[HSE] α-aluminium oxide (space group No. 167), N_{O}-Ge_{Al} pair, charge -1, spin 1/2, about C1 symmetry, nucleus: Al with 6 O at 1.84 to 2.00 Å, 3.42 Å from the atom with the most spin (remark: this charge is never the stable one): ²⁷Al CQ = -4.39 MHz, η = 0.40, ∫(ρ↑ − ρ↓) dV over the atom's Voronoi cell = 0.004 electrons, s-orbital spin population in the atom's PAW sphere = 0.001 electrons, p-projected spin magnetization within the atom's PAW sphere = 0.002 electrons, d-orbital spin population in the atom's PAW sphere = 0.001 electrons
[r²SCAN on HSE06 geometries] w-aluminium nitride, Os_{Al} defect, charge -2, spin 3/2, about C3v symmetry, nucleus: Al with 4 N at 1.83 to 1.92 Å, 3.09 Å from the atom with the most spin, mean of 6 alike: ²⁷Al CQ = -6.48 MHz, ∫(ρ↑ − ρ↓) dV over the atom's Voronoi cell = 0.032 electrons